- alpha-alumina [R-3c, no. 167], defect pair of zirconium at the aluminum position and magnesium at the aluminum position (Zr(Al)–Mg(Al)), charge -1, spin 1/2, about C1 symmetry, nucleus: Mg with 6 O at 1.92 to 2.13 Å, part of the defect, 2.83 Å from the atom with the most spin: r2SCAN on HSE06 geometries ²⁵Mg quadrupolar coupling constant CQ -4.47 MHz, Voronoi spin population of the atom 0.004 electrons
- amorphous SiO2 with a surface OH density of 4.1 nm⁻², band of the Si-O stretch of OH bonded to Hf and Si (one mode per cell) at the reacting site before the step O-H* + O-HfI3* → (O)2HfI2* + HI (earlier: HfI4 binds at O-H and loses I as HI), 1.5 nm² cell: PBEsol (remark: not checked against measurements; one small patch, and a learned potential made the glass) infrared band strength per cell for out-of-plane polarisation 20 km/mol
- gaseous ZrF4(NCMe), name: (acetonitrile)tetrafluorozirconium: PBE0-D3(BJ)//ωB97X-D3(BJ) (remark: not checked against measurements) VDE of the rearranged anion 3.21 eV
- Si-H scission in the SiGe cluster model SiH(GeH3)2-H by H2O, assisted by H3PO4, in water, 3 further explicit waters, etchant at 1 mol/L, direct path with no adduct: ωB97M-V/SMD//B3LYP-D4 (remark: this method missed its lab check; the change with temperature is unreliable) Δ‡G at 80 °C (greatest increase from the reactants or any preceding local minimum) 150.2 kJ mol⁻¹, decadic logarithm of the Eyring–Polanyi rate per bond in s⁻¹ at 80 °C with etchant at 1 mol dm⁻³ -9.4, Δ‡G at 160 °C (greatest increase from the reactants or any preceding local minimum) 166.1 kJ mol⁻¹, decadic logarithm of the Eyring–Polanyi rate per bond in s⁻¹ at 160 °C with etchant at 1 mol dm⁻³ -7.1
- single Os adatom at a B-type step on Os(0001): transition-state theory on RPBE with r2SCAN+rVV10's prefactor (remark: the same calculation in r2SCAN+rVV10 missed its lab check on barriers; the prefactor is assumed, and may be tenfold off) exchange-mediated step-descent rate per path, 25 °C 0.00069 s⁻¹, exchange-mediated step-descent rate per path, 100 °C 1.0 s⁻¹, exchange-mediated step-descent rate per path, 250 °C 4100 s⁻¹, exchange-mediated step-descent rate per path, 400 °C 410000 s⁻¹
- single Nb adatom at a square-microfacet (A-type) step on the Ru(0001) surface: transition-state theory on PBEsol (remark: the same calculation in r2SCAN+rVV10 missed its lab check on barriers) downhill hop rate across the step edge, per path, 25 °C 0.00022 s⁻¹, downhill hop rate across the step edge, per path, 100 °C 0.36 s⁻¹, downhill hop rate across the step edge, per path, 250 °C 1700 s⁻¹, downhill hop rate across the step edge, per path, 400 °C 180000 s⁻¹
- zinc-blende InP [F-43m], C on P's site next to Cd on In's site, charge -1, spin 1/2, about C3v symmetry, nucleus: P with 3 In at 2.53 to 2.55 Å and 1 Cd at 2.56 Å, 4.3 Å from the atom with the most spin, mean of 3 alike: DD-PBE0 on HSE06 geometries (remark: the isotropic part lacks core polarization) A_iso(³¹P) 7.91 MHz, dipolar ³¹P hyperfine coupling T (A∥ = A_iso + 2T) 9.79 MHz
- zircon (ZrSiO4), defect pair of an oxygen vacancy defect and fluorine at the oxygen position (Vac(O)–F(O)), charge -2, spin 1/2, about Cs symmetry, nucleus: O with 1 Si at 1.63 Å and 2 Zr at 2.06 to 2.34 Å, 2.34 Å from the atom with the most spin, mean of 2 alike: r2SCAN on HSE06 geometries ¹⁷O CQ -3.23 MHz, Voronoi spin population of the atom 0.020 electrons
- Y on Mo's site in amorphous Mo2C, mean over sites: r2SCAN (remark: not checked against measurements; a learned potential made the glass; only 1 site gave a value; sites were chosen for an easy hop of the host's atom) solute–vacancy binding energy for an adjacent Mo vacancy (positive = attraction) 0.86 eV, jump barrier into an adjacent molybdenum vacancy 0.56 eV, ΔQ relative to Mo self-diffusion (ΔEm − Eb, vacancy mechanism, Eb > 0 for attraction) -1.05 eV
- hydrogen at an interstitial site near the junction of orthorhombic-phase HfO2(100) and amorphous Al2O3, 3.5 Å into the amorphous Al2O3 from interface 1, bonded to 1 O at charge +1, bonded to 2 Al at charge -1: TASK (remark: one site in one model; its depth differs with its charge; the same calculation in HSE06 missed its lab check) effective correlation energy U for defect charge q = 0 -3.63 eV
- an O vacancy near the interface of SiO2 on Si(110), 2.6 Å into the amorphous SiO2 from interface 1, total charge 0, reaction: Si-Si + H2 → Si-H + H-Si: r2SCAN+rVV10 + transition-state theory with a kT/h prefactor (remark: one path at one site in one model; may include a change elsewhere in the stack; not checked against measurements) log10 of the ZPE-corrected forward rate constant in s⁻¹ at 125 °C -14.8, log10 of the ZPE-corrected forward rate constant in s⁻¹ at 400 °C -3.3, log10(k_rev/s⁻¹) with zero-point energy correction at 125 °C -22.5, log10(k_rev/s⁻¹) with zero-point energy correction at 400 °C -7.8
- an extra Cr atom in hydrogenated amorphous silicon nitride (SiN:H) with 20% H, charge 0, mean over cells' lowest sites: HSE06 on r2SCAN geometries (remark: not checked against measurements; the glass is a bond-switching model; the guest binds to a flaw of the glass in some cells) dissolution energy with respect to a free Cr atom -2.38 eV
- amorphous In-Ga-Zn oxide (In:Ga:Zn = 2:1:3), O atom (bonded to 2 Ga and 1 Zn; 3.30 Å from the defect) at interstitial H (charge +1; as a hydroxyl; nearest metals Zn at 2.6 Å, Ga at 2.8 Å, In at 2.8 Å, In at 2.8 Å and Ga at 2.9 Å): HSE06 on r2SCAN geometries (remark: such values missed their lab check; a learned potential made the glass; includes a lasting rearrangement of the glass) NQCC C_Q for ¹⁷O 4.23 MHz
- 1T-SnS2-monolayer-supported Sn6 cluster, unreacted with the surface: rev-vdW-DF2 (remark: the same calculation in r2SCAN+rVV10 missed its lab check) flat-lying to heaped or upright conversion energy 0.39 eV
- boron in-diffusion at the Al-terminated (001) surface of θ-CuAl2, 1.4 B atoms/nm², from its most stable site up to 2.15 Å deep to that 2.15 to 5 Å deep: r2SCAN+rVV10 on rescaled rev-vdW-DF2 geometries (remark: not checked against measurements) overall energy barrier without zero-point correction 0.38 eV
- B substituting for Si at the Σ3 (112)[1-10] symmetric tilt grain boundary in diamond-cubic Si, substituting on the most open Si site, charge 0, one solute atom per 1.45 nm²: r2SCAN (remark: not checked against measurements; its zero is rough, as the thin grains aren't like the bulk; a carrier is delocalized, so it depends on the cell's size) dopant or impurity segregation energy, bulk Si substitutional site as zero (negative if trapped) 0.60 eV